Simulation summary

1. m-hafnium dioxide, complex of a C-on-O substitution and a Zr-on-Hf substitution, charge -1, spin 1/2, on the O site with 4 Hf at a mean 2.20 Å, about C1 symmetry, nucleus: C with 3 Hf at 2.15 to 2.27 Å and 1 Zr at 2.18 Å, part of the defect and with the most spin: r2SCAN on HSE06 geometries (remark: this charge is never the stable one) Voronoi spin population of the atom 0.686 electrons
2. clean Ir(111), ordered monolayer of the carboxylic acid C5H10O2 (R-COOH → RCOO* + ½ H2, R = butyl): optB88-vdW on rev-vdW-DF2 geometries (remark: not checked against measurements; a thicker slab probably binds a little more strongly; a small difference, which magnifies errors) reaction energy per additional molecule as coverage goes from 3.93 to 4.49 nm⁻² (negative if favourable) -1.2 eV, reaction energy per additional molecule as coverage goes from 4.49 to 5.24 nm⁻² (negative if favourable) -1.2 eV
3. amorphous InGaZnO_x (In/Ga/Zn molar ratio 2/3/1), O atom (bonded to 2 In and 2 Zn; 3.31 Å from the defect) at an O vacancy holding one H (charge -1; as H on metal; the missing O was bonded to 1 In, 1 Ga and 2 Zn; nearest metals Zn at 1.8 Å, Zn at 1.9 Å, Ga at 2.1 Å, In at 2.4 Å and In at 3.4 Å): LAK on r2SCAN geometries (remark: such values missed their lab check; a learned potential made the glass; metals trap two of the electrons, and in HSE06 such forms are almost never as stable as charge +1) ¹⁷O quadrupolar coupling constant C_Q -1.63 MHz
4. tetragonal (P42/nmc) Hf0.75Zr0.25O2 with Ba on 6.25% of the cation sites and compensating vacancies on 3.12% of the O sites, stress-free, one quasi-random Hf23Zr7Ba2O62 cell: r2SCAN+rVV10 (remark: the tetragonal cell is distorted, and is tetragonal only on average) cell volume normalised by the number of cation sites 34.01 Å³
5. polar Pca2₁ Hf₀.₅Zr₀.₅O₂ containing Sc on 12.5% of cation sites together with compensating O-site vacancies on 3.12% of O sites, (001) film at 0% biaxial strain, one quasi-random Hf14Zr14Sc4O62 cell: r2SCAN+rVV10 mean polar off-site displacement of the anion sublattice from fluorite 0.222 Å
6. niobium monophosphide [I4₁md], substrate-free layer, 1.75 nm thick, parallel to the (112) plane, 16 atomic layers, unlike faces with the top one Nb-terminated: PBEsol on rescaled r2SCAN geometries (remark: functionals differ widely on its moments) maximum atomic magnetic moment 0.00 μ_B
7. clean Ni(111), ordered monolayer of the phosphonic acid C18H39O3P (R-PO(OH)2 → RPO3H* + ½ H2, R = octadecyl): r2SCAN+rVV10 on rev-vdW-DF2 geometries (remark: not checked against measurements; a small difference, which magnifies errors) reaction energy per additional molecule as coverage goes from 3.21 to 3.85 nm⁻² (negative if favourable) -2.8 eV, reaction energy per additional molecule as coverage goes from 3.85 to 4.81 nm⁻² (negative if favourable) -3.3 eV
8. rhodium aluminide [Pm-3m], Co diffusion by exchange with a vacancy, on Rh's site, paired with a vacancy of Rh: RPBE on r2SCAN geometries magnetic moment of Co at the transition state 0 μ_B
9. reaction Hf(MeCp)2(NH2)* + H* → Hf(MeCp)(NH2)* + MeCpH* on Hf/N-terminated HfN(100), MeCpH: 1-methylcyclopentadiene: harmonic transition-state theory on optB88-vdW//rev-vdW-DF2 (remark: the same calculation in rev-vdW-DF2 missed its lab check on barriers; the saddle is only one stage's, and another may be higher; DFT didn't follow the whole path) log10(kf/s⁻¹) at 200 °C, per site at unit coverages 0.3, log10(kf/s⁻¹) at 300 °C, per site at unit coverages 2.6, log10(kf/s⁻¹) at 400 °C, per site at unit coverages 4.2, log10(k_rev/s⁻¹) at 300 °C, per site at unit coverages 2.9
10. wurtzite gallium mononitride, diffusion of interstitial Mo, path: the lowest for long-range travel within one plane, charge +2: hybrid DFT (HSE06) (remark: a rival form or path lies close; a loosely converged saddle; not checked against measurements) migration volume (positive if pressure raises the barrier) 5.1 Å³
11. reaction of H₃PO₄ with Ge(OH)₃–OGe(OH)₃ (model compound for GeO₂) that cleaves the Ge–O linkage in aqueous solution, 6 further explicit waters, etchant at 1 mol/L, associative path: ωB97M-V/C-PCM//B3LYP-D4 (remark: this method missed its lab check) free energy of the pre-reaction complex with respect to the isolated reactants at 25 °C 29.0 kJ mol⁻¹, Gibbs energy of activation Δ‡G for TS1 measured from the isolated reactants (formation of the Ge-O bond, 25 °C) 56.8 kJ mol⁻¹, free energy of intermediate 1 (adduct) at 25 °C with respect to the separated reactants 43.9 kJ mol⁻¹, relative free energy at 25 °C of the adduct formed as the second intermediate, with the sum of the isolated reactants set to zero 26.9 kJ mol⁻¹, free energy of the product complex with respect to the isolated reactants at 25 °C 14.2 kJ mol⁻¹
12. ScAl [Pm-3m], La diffusion by exchange with a vacancy, on Sc's site, paired with a vacancy of Sc: RPBE on r2SCAN geometries (remark: not checked against measurements; the whole cell distorts, so it may depend on the cell's size; an upper bound; activation energies built on it missed their lab check) 3D migration barrier 1.61 eV, E_saddle,max (solute hops) − E_min (solute–vacancy pair) 1.14 eV
13. the reaction Hhfac* → hfac* + H* on Al/Cu-terminated θ-CuAl2(101), Hhfac: hexafluoroacetylacetone (enol), hfac: hexafluoroacetylacetonate: rev-vdW-DF2 (remark: not checked against measurements; the surface itself rearranges) ΔEr (each adsorbed species calculated separately) -0.60 eV
14. reaction Mo(N(CH3)2)4* → Mo(N(CH3)2)3* + N(CH3)2* on Si-terminated tetragonal MoSi2(112) precovered with 4.8 I per nm², 1.65 nm² cell: harmonic transition-state theory on r2SCAN+rVV10//rev-vdW-DF2 (remark: the same calculation in rev-vdW-DF2 missed its lab check on clean surfaces' barriers; the surface itself rearranges; the layer rearranges into a higher form than its reference, and a lower one may exist; any barrier to entering the layer is left out; only an estimate, as no saddle converged; may be too fast, as any rise to the separated fragments isn't counted) base-10 logarithm of the reaction probability per incident gas molecule at 300 °C, if not blocked by the layer -4.6
15. thermal atomic layer deposition of Pt on Pt(111) from Pt(CH₃)₂(CO)₂ and H₂, with Pt(CH₃)₂(CO)₂ dosed first, doses: 10 Pa for 2 s then 100 Pa for 10 s, with 5 s purges: a mean-field microkinetic model on rev-vdW-DF2 (worse than guessing on published processes) (remark: this model missed its lab check; the model has no sink for the precursor's carbon, so any that stays limits growth; saturation is unsure, as dense layers rebuild the surface; the precursor may go on decomposing, so the real window may end far lower; the film may be impure) T_low of the atomic layer deposition window, scanned from 50 to 400 °C 200 °C
16. rutile titanium(IV) oxide, complex of a Mg-on-Ti substitution and an O vacancy defect, charge +1, spin 1/2, about C1 symmetry, nucleus: O with 3 Ti at 1.92 to 2.10 Å, 2.59 Å from the atom with the most spin: r2SCAN on HSE06 geometries (remark: this charge is never the stable one; the sign means little, as η is near 1) ¹⁷O CQ -1.57 MHz
17. diamond cubic Si [Fd-3m], Au on Si's site next to In on Si's site, charge 0, spin 1, about C3v symmetry, nucleus: Si with 3 Si at 2.33 to 2.35 Å and 1 In at 2.54 Å, 4.26 Å from the atom with the most spin, mean of 3 alike: PBEsol on HSE06 geometries (remark: the ground state is unsure) Voronoi spin population of the atom 0.044 electrons
18. the gas-phase dissociative ionization e⁻ + P(NEtMe)2(OH) → P(NEtMe)2⁺ + OH + 2 e⁻: B2GP-PLYP-D3(BJ)//ωB97X-D3(BJ) (remark: not checked against measurements) thermodynamic threshold (T = 0 K) 9.33 eV
19. wurtzite aluminium nitride [P6₃mc], complex of a Ca-on-Al substitution and a Zr-on-Al substitution, charge +1, spin 1/2, about C1 symmetry: PBEsol on HSE06 geometries total aluminum spin population 0.02 electrons, total calcium spin population 0.05 electrons, total nitrogen spin population 0.94 electrons, total zirconium spin population 0.00 electrons
20. SiO₂ (amorphous, 4.1 surface OH per nm²), surface O atom (bonded to Si, and to Al of the adsorbate; 0.1 Å above the adsorbate-free surface's top heavy atom) beside the adsorbed product of the step O-H* + AlMe2(OiPr) → O-AlMe(OiPr)* + CH4, coverage 0.69 per nm²: PBEsol ΔSCF on r2SCAN+rVV10 geometries (remark: its lab check passed, but had no case like this; one small patch, and a learned potential made the glass; the surface is metastable, as it has a lower form; the product may have lower forms) O 1s BE (vs. E_vac of the adsorbate-free surface, one-point calibration to experiment) 537.12 eV, O 1s binding energy shift relative to the substrate peak -1.04 eV
21. amorphous InGaZnO_x (In/Ga/Zn molar ratio 1/2/1), O atom (bonded to 3 Ga; 3.30 Å from the defect) at an O vacancy holding one H (charge -1; as H on metal; the missing O was bonded to 1 In and 2 Zn; nearest metals Zn at 1.7 Å, Zn at 1.9 Å, In at 2.3 Å, Ga at 3.3 Å and Ga at 3.7 Å): DFT (r2SCAN) (remark: not checked against measurements; a learned potential made the glass; metals trap two of the electrons, and in HSE06 such forms are almost never as stable as charge +1; without the cell's charged background, about 0.2 eV higher per unit of positive charge; with the core hole its sign may differ) initial-state O 1s core-level binding energy shift relative to the O average in the defect-free film 0.30 eV, initial-state O 1s core-level shift (CLS) from the same atom's binding energy in the pristine structure 0.21 eV
22. gold [Fm-3m], one nitrogen atom captured by a single vacancy, N next to 3 Au: RPBE on rescaled r2SCAN geometries (remark: not checked against measurements) vacancy trapping energy of interstitial nitrogen neglecting zero-point energy (positive when trapping is favorable) 0.08 eV, N–vacancy binding energy (relative to interstitial N, positive for attraction, with r2SCAN ZPE correction) 0.10 eV
23. amorphous In-Ga oxide (In:Ga = 2:1), O atom (neighbours Ga at 1.82 Å (which has 4 O), In at 2.17 Å (6 O), Ga at 2.23 Å (6 O), In at 2.28 Å (6 O)), defect-free, quenched sample 5, rearranged to a lower form, 1 eV broadening, energy scale calibrated to ZnO's measured peak: r2SCAN with half a core hole (remark: not checked against measurements; a learned potential made the glass) O K-edge absorption cross section at the 1st of 2 peaks 1.35 Mb, absolute height of the 2nd of 2 peaks in the oxygen K-edge absorption spectrum 1.05 Mb
24. interstitial H near the a-HfO₂/a-In₂O₃ interface, 3.2 Å into the amorphous In2O3 from interface 1, bonded to 1 O at charge +1, bonded to 1 In at charge -1: TASK (remark: one site in one model; one charge is only metastable; not converged with the cell's size; the same calculation in HSE06 missed its lab check) (+1/-1) charge transition level above the a-In₂O₃ VBM 3.01 eV
25. short-circuited RuO₂(100)/Hf₀.₅Zr₀.₅O₂(001)/RuO₂(100) capacitor with a polar Pca2_1 film and O-terminated electrodes, 8 cation planes thick, ordered alloy, rutile RuO2 strained to fit the film, abrupt single-domain model, polarization counted from cubic fluorite, with 1/2 O removed for each outermost cation at its top interface, polarized away from the top interface: PBEsol on r2SCAN+rVV10 geometries (remark: not checked against measurements; sensitive to spin) out-of-plane electric field in the film (negative when opposite to the polarization) -2.0 MV/cm
26. S vacancy with added F near the interface of amorphous HfO₂ on monolayer MoS₂, 1.5 Å into the monolayer MoS2 from interface 1: HSE06+D3(BJ) (remark: one site in one model) net spin polarization N↑ − N↓ in charge state -2 1 μ_B, nearest-neighbor distance of the F atom, to Mo, charge state -2 2.094 Å, intrinsic atomic orbital charge, F atom, q = -2 -0.56 e, Hirshfeld spin moment of the Mo atom carrying the most spin, charge state -2 0.69 μ_B
27. clausthalite (lead monoselenide), Sn-on-Se substitution: hybrid DFT (HSE06) (remark: spin-orbit coupling matters here, and is left out; a lower state may be missing; this method missed its lab check) ε(+4/−2) − Ev 0.34 eV, Ec − ε(+4/−2) 0.38 eV
28. O₂ interstitial in amorphous Ga-Zn oxide with a cation ratio of Ga:Zn = 1:2, at a site beside a void where it rests at charge 0 as a triplet O2 molecule, with O bonded to no metal, and O bonded to Zn at 2.49 Å: DD-PBE0 (remark: a learned potential made the glass; not checked against measurements, and a related check on crystals missed; one site in one model) Ec − ε(0/−2) 1.14 eV, Ec − ε(0/−1) 1.20 eV, Ec − ε(−1/−2) 1.09 eV
29. β-Ga2O3 [C2/m], Be on Ga's site next to Li on Ga's site, charge 0, spin 1/2, on the Ga site with 4 O at a mean 1.84 Å and the Ga site with 4 O at a mean 1.84 Å, about C1 symmetry, nucleus: Ga with 4 O at 1.82 to 1.86 Å, 3.14 Å from the atom with the most spin: r2SCAN on HSE06 geometries e²qQ/h for ⁶⁹Ga 18.3 MHz, Voronoi spin population of the atom -0.004 electrons
30. gas-phase dissociative electron attachment e⁻ + Si(NEtMe)(OMe)2 → Si(NEtMe)(OMe) + OCH3⁻: CCSD(T)//ωB97X-D3(BJ) (remark: not checked against measurements) thermodynamic threshold (T = 0 K) 1.24 eV
31. oxygen vacancy in TaN(001)/a-SiO₂/TaN(001) stack with 4.0 extra O atoms per nm², 5.8 Å from the electrode's outer plane at interface 2, in the amorphous SiO2, at a site bonded to 2 Si, 8.0×10¹³ per cm²: DFT (r2SCAN) (remark: one site in one model; unstable Bader basins) defect-induced gain in Bader electrons of the electrode 0.01
32. clean bixbyite In₂O₃(111), ligand transfer O* + SOF2 → O-SOF* + F*, which hands F to a top In atom (originally bonded to 5 O), 1.78 nm² cell: r2SCAN+rVV10 (remark: not checked against measurements; a ligand has nearly transferred in the adsorbed state) binding energy of the reactant on the surface before reaction (negative if bound) -1.24 eV